Q: What does r2SCAN+rVV10 give for BeCl4NaRb in No. 11?
A: The nearest neighbours (Be–Cl) is 2.00 Å, the nearest neighbours (Na–Cl) is 2.73 Å and the nearest neighbours (Rb–Cl) is 3.17 Å.